With r2SCAN+rVV10, we obtain for orthorhombic La3AlO6 (221) in Cmc21 (remark: may be polar) an E_surf of 1.19 J/m^2.
With DFT-r2SCAN, we obtain for inverse Heusler Fe2CoSi (331) in F-43m an E_surf of 2.46 J/m^2.
Calculations on the (110) surface of Y2Ga in Pnma with r2SCAN+rVV10 yield an E_surf of 1.31 J/m^2.
With DFT-r2SCAN, we obtain for tetragonal Fe2Pt3Al (103) in P4/mmm an E_surf of 1.63 J/m^2.
With DFT-r2SCAN, we obtain for the (103) surface of BaPd2InSn in P4/nmm an E_surf of 0.71 J/m^2.
With DFT-r2SCAN, we obtain for monoclinic Cu2CdSiSe3S (001) in Cm an E_surf of 0.31 J/m^2.
With DFT-r2SCAN, we obtain for the (11-23) surface of Y3AlO6 in R-3 an E_surf of 1.33 J/m^2.
With DFT-r2SCAN, we obtain for the (31-3) surface of In3GaN4 in Cm an E_surf of 1.50 J/m^2.
Calculations on the (011) surface of KZnScTe3 in Cmcm with DFT-r2SCAN yield an E_surf of 0.30 J/m^2.
Calculations on the (110) surface of CoSb3 in Im-3 (no spin) with r2SCAN+rVV10 (remark: may be polar) yield an E_surf of 1.19 J/m^2.
Calculations on monoclinic Fe8Si (510) in C2/m with DFT-r2SCAN yield an E_surf of 2.54 J/m^2.
With DFT-r2SCAN, we obtain for monoclinic Mg2Te3O8 (111) in C2/c an E_surf of 0.48 J/m^2.